Simulation summary

Q: What does HSE06 give for a neutral native nitrogen interstitial in InSc₂N₃ (space group Pmmm) (supercell of 24 atoms) (remark: doubtful)?
A: The calculated largest energy gap near the Fermi level is 0.822 eV.

Q: What does r²SCAN give for the (101̄0) facet of BiLa₃Se₂ (space group P3̄m1) (7.6-Å-thick slab)?
A: The ionization energy is 2.97 eV.

Task: estimate the HSE06 result for a nanosheet of Sn₂HfS₂Se₄.
Answer: lattice constant a 3.751 Å, lattice constant b 19.59 Å and thickness excluding van der Waals radii 3.193 Å

Q: What does optPBE-vdW give for a neutral Mo vacancy (next to 3 S and 3 Se) in Ti2Mo2S5Se3 (space group P3m1) (36-atom cell, from the pure elements) (remark: doubtful: it includes the strain energy of another functional's geometry)?
A: The defect formation enthalpy ΔH_f is 5.35 eV.